{"formula": "InSbS3", "sg": "#36", "xc": "DFT-r2SCAN", "electronic permittivity by r2SCAN": 9.42}
{"formula": "SbB3O6", "sg": "#5", "xc": "DFT-r2SCAN", "electronic permittivity by r2SCAN": 3.25}
{"formula": "CsSbF6", "sg": "#148", "xc": "DFT-r2SCAN", "electronic permittivity by r2SCAN": 2.10}
{"formula": "KAgTeS3", "sg": "#14", "xc": "DFT-r2SCAN", "electronic permittivity by r2SCAN": 5.41}
{"formula": "PbCd3Zn8Te12", "sg": "P1", "xc": "DFT-r2SCAN", "electronic permittivity by r2SCAN": 8.07}
{"formula": "BaY2F8", "sg": "C2/m", "xc": "DFT-r2SCAN", "electronic permittivity by r2SCAN": 2.45}
{"formula": "Li4Sn3Se8", "sg": "#166", "xc": "DFT-r2SCAN", "electronic permittivity by r2SCAN": 7.19}
{"formula": "MgSnAsP", "sg": "#24", "xc": "DFT-r2SCAN", "electronic permittivity by r2SCAN": 8.70}
{"formula": "hexagonal ZnS", "xc": "DFT-r2SCAN", "electronic permittivity by r2SCAN": 5.38, "experiment": "ZnS (phase not stated): electronic permittivity 5.2 (optical dielectric constant)"}
{"formula": "Mg2CdZn2Se5", "sg": "I-4m2", "xc": "DFT-r2SCAN", "electronic permittivity by r2SCAN": 5.44}
{"formula": "Mg4Ti5SnO16", "sg": "#8", "xc": "DFT-r2SCAN", "electronic permittivity by r2SCAN": 4.36}
{"formula": "LiBiSi2O6", "sg": "#15", "xc": "DFT-r2SCAN", "electronic permittivity by r2SCAN": 3.44}
{"formula": "LiNbO3-type ZnSnO3", "sg": "#161", "xc": "DFT-r2SCAN", "electronic permittivity by r2SCAN": 4.31}
{"formula": "BeGeN2", "sg": "#33", "xc": "DFT-r2SCAN", "electronic permittivity by r2SCAN": 4.92}
{"formula": "Al10Ge2O19", "sg": "P1", "xc": "DFT-r2SCAN", "electronic permittivity by r2SCAN": 2.76}
{"formula": "Zn3MoN4", "sg": "#31", "xc": "DFT-r2SCAN", "electronic permittivity by r2SCAN": 7.04}
{"formula": "BiInS3", "sg": "#36", "xc": "DFT-r2SCAN", "electronic permittivity by r2SCAN": 8.05}
{"formula": "CaNb2O6", "sg": "Pbcn", "xc": "DFT-r2SCAN", "electronic permittivity by r2SCAN": 4.37}
{"formula": "K2Cu2SnTe4", "sg": "#42", "xc": "DFT-r2SCAN", "electronic permittivity by r2SCAN": 10.58}
{"formula": "(NH4)2NaGaF6", "sg": "Fm-3m", "xc": "DFT-r2SCAN", "electronic permittivity by r2SCAN": 2.10}
{"formula": "CaBi4O8", "sg": "#2", "xc": "DFT-r2SCAN", "electronic permittivity by r2SCAN": 5.22}
{"formula": "Ba3Nd4O9", "sg": "#9", "xc": "DFT-r2SCAN", "electronic permittivity by r2SCAN": 4.38}
{"formula": "Cu3TaSe3S", "sg": "#160", "xc": "DFT-r2SCAN", "electronic permittivity by r2SCAN": 6.40}
{"formula": "tetragonal LaVO4", "xc": "DFT-r2SCAN", "electronic permittivity by r2SCAN": 3.91}